Calculated properties

Ta3Au2 (space group I4/mmm), (001) surface, 7.6 Å film | r2SCAN | electron work function 4.8 eV